Calculated properties

CrAlSi in I4mm, tetragonal; r2SCAN (remark: the magnetic order is undecided); net magnetization 0.0 μB per atom
Sr2HfNbO6 in C2/m, monoclinic; r2SCAN (remark: the magnetic order is undecided); net magnetization 0.0 μB per atom
InSbTe3 in P21/m; r²SCAN+rVV10; net magnetization 0.0 μB per atom
LaSbSiO6 in P21/m; HSE06; net magnetization 0.0 μB per atom
Rb2Pt in Pn-3m, cubic; r²SCAN+rVV10; net magnetization 0.0 μB per atom
Sc7O2N5 in P-1, triclinic; r2SCAN; net magnetization 0.0 μB per atom
TiCuAl2 in P4/mmm, tetragonal; r2SCAN; net magnetization 0.0 μB per atom
LiTlS2 in I-42d, tetragonal; r²SCAN+rVV10; net magnetization 0.0 μB per atom
Sc4Nb5C4N5 in I4mm, tetragonal; r2SCAN; net magnetization 0.0 μB per atom
YMnGa in Pnma, orthorhombic; r2SCAN; net magnetization 0.0 μB per atom
InAsSe3 in R3m; r²SCAN+rVV10; net magnetization 0.0 μB per atom
Rh3Sn2Sb in P-62m, hexagonal; r2SCAN; net magnetization 0.0 μB per atom
Hf3ON in Fddd; PBEsol; net magnetization 0.0 μB per atom
TiFe5Si4 in R-3m, rhombohedral; r2SCAN; net magnetization 0.0 μB per atom
MoC in I41md, tetragonal; r2SCAN; net magnetization 0.0 μB per atom
CsGa5Sb6 in P42/nnm, tetragonal; r²SCAN+rVV10; net magnetization 0.0 μB per atom